Sn₂PbBa (space group R3̄m, No. 166)
functional: DFT-r2SCAN
α_sol (flat surface): 34 %
localized surface plasmon resonance quality factor −ε_1/ε_2 at 800 nm: 0.41
reflectance (800 nm): 65 %
visible light transmission (VLT) at 10 nm film thickness: 27 %
reflectance difference between polarizations at 800 nm: 24 points